First-principles data

[r2SCAN] KLa₂NbO₆ (space group C2/m): energy separation ΔE to the next valence band = 0.01 eV